Calculated properties

According to BEEF-vdW on rescaled rev-vdW-DF2 geometries, Ti substituting for one Al atom at a depth of 1.1 Å in Al-terminated Al<sub>3</sub>Ta(110) (remark: the same calculation in rev-vdW-DF2 missed its lab check on pure metals) has a substitution energy of Ti for Al relative to bulk Ti and bulk Al of 0.34 eV and a segregation energy E<sub>seg</sub> with respect to the same type of site at a depth of 4.0 Å (negative if this site is favoured) of 0.04 eV.
According to r2SCAN+rVV10, a free-standing (10-11) film of 4 cation layers cut from hexagonal (P-3m1) La2O3 (Miller indices referred to a 3.9 × 3.9 × 6.1 Å cell, clean surface) (remark: the same calculation in HSE06 missed its lab check; the k-mesh can miss a band edge) has an E<sub>vac</sub> − E<sub>VBM</sub>(bulk) averaged over both surfaces of 2.18 eV.